DFT results

At the r²SCAN+rVV10 level, HF-dosed fluorinated α-Al₂O₃(0001), 15.3 bridging F/nm² before dosing and 5.8 HF/nm² adsorbed (simulation cell with a 1.37 nm² cross-section parallel to the surface) (remark: a rebuilt layer, which a real surface needn't reach) shows a Q_Bader (mean, after modification) of surface O bonded to 1 added H of -1.52 e and a post-modification average O–Al back-bond distance (unbroken bonds) at surface O sites with 1 added H of 1.919 angstrom.
According to r²SCAN+rVV10, the reaction O-H* + TiCp(OMe)3 → O-Ti(C5H5)(OMe)2* + MeOH (first ligand exchange) on α-cristobalite SiO2(101) with 4.9 single silanols per nm² (1.63 nm² cell) (remark: not checked against measurements) has a reactant adsorption energy (negative if bound) of -1.36 eV, an energy of the separated products relative to the separated reactants of -0.79 eV, a ΔE_rxn (separated reactants → separated products, best site found) of -1.03 eV, a reaction energy from isolated reactants to adsorbed products (before desorption) of -1.50 eV and a desorption energy of the gas-phase product of 0.70 eV.